Calculated properties

Ba2LaNbO6 (C2/m) was studied in DFT-PBEsol, where its net magnetic moment μ equals 0.00 Bohr magnetons per atom.

FeAlO(PO4) (P21/c) was studied in r2SCAN+U, where its mean atomic volume equals 12.8 Å³/atom.

Within DFT-r2SCAN, NiAs-type MnSe (P63/mmc) is found to have a net magnetic moment μ of 0.00 Bohr magnetons per atom.

Within r2SCAN+rVV10, CdFe2Se4 (I-4) is found to have a crystal density of 5.13 g/cc and an atomization energy per atom of 3.57 eV per atom.

Within DFT-PBE, hexagonal Na3Bi (P63/mmc) is found to have a formation energy of -0.39 eV per atom. In experiments on it, the formation enthalpy is -190.5 kJ/mol.

Li5Mn4O10 (P1) was studied in r2SCANh, where its band gap calculated with the r2SCANh hybrid functional equals 2.47 eV and its r²SCANh direct–fundamental gap difference equals 0.03 eV.

Within DFT-r2SCAN, Na2AuNbO2 (P-6m2) is found to have a formation energy of -1.67 eV per atom.

Cs2NaCu3F12 (C2) was studied in DFT-r2SCAN, where its formation energy equals -2.21 eV per atom.

Within DFT-PBE, Rb3Au3P2 (R-3m) is found to have a net magnetic moment μ of 0.00 Bohr magnetons per atom.

Rb2Ba2V3F12 (P-3) was studied in r2SCAN+rVV10, where its formation energy equals -3.43 eV per atom.

Within r2SCAN+rVV10, LaHSe (P6_3/mmc) is found to have a net magnetic moment μ of 0.00 Bohr magnetons per atom.

Rb2Ba2BiI3 (R-3m) was studied in r2SCAN with spin-orbit coupling, where its spin splitting at the top of the valence band with the r2SCAN meta-GGA equals 0.000 meV, its Rashba parameter at the VBM (r2SCAN) equals 0.00 eV Å, its r2SCAN spin splitting at the conduction band minimum equals 0.000 meV, its r²SCAN conduction-band-edge Rashba constant equals 0.00 eV Å and its valley splitting energy at the top of the valence band with the r2SCAN meta-GGA equals 0.000 meV.